Compound & Space group & Case & Method & Remark & Result \\
\hline
monoclinic C$_{16}$F$_{8}$I$_{2}$ & #14 & at 4 GPa & HSE06+D3(BJ) & - & computed direct band gap 2.682 eV; directional harmonic mean hole mass ⟨1/m$_{h}$*⟩⁻¹ 1.935 m0 \\
tetragonal HfSiSe & #129 & - & GGA-PBEsol & - & frequency of the lowest Γ-point optical mode (negative values denote imaginary frequencies) 96.59 cm⁻¹ \\
HfTaW2Ge2 & P4mm & - & HSE06 & - & frequency of the lowest Γ-point optical mode (negative values denote imaginary frequencies) 80.19 cm⁻¹ \\
tetragonal Ni$_{5}$PtAl$_{2}$ & #139 & - & PBEsol+DMFT & - & largest screened d-shell local moment in the paramagnetic phase 0.183 μB; largest unscreened (instantaneous) d-shell local moment 1.006 μB; quasi-particle mass in units of the bare band mass 1.681 \\
triclinic Ga$_{3}$AuO$_{6}$ & #2 & - & r²SCAN & - & electron effective mass 1.44 m0 \\
triclinic HfZrPdS$_{6}$ & #1 & +2% biaxial strain in the (010) plane & HSE06+D3 & - & computed direct band gap 1.662 eV; E$_{strained}$ − E$_{unstrained}$ 8.432 meV atom⁻¹; mean in-plane stress (negative in compression) 3.129 GPa \\
LaZnAlGaPb & P4mm & on the lattice of LaZnAlGaGe & GGA-PBEsol & - & density of states within about 0.4 eV of the Fermi energy 0.436 states/eV per atom \\
rhombohedral Sr$_{4}$IrAg$_{3}$ & #166 & - & GGA-PBEsol & without LO-TO splitting & top zone-centre optical mode 137 cm⁻¹ \\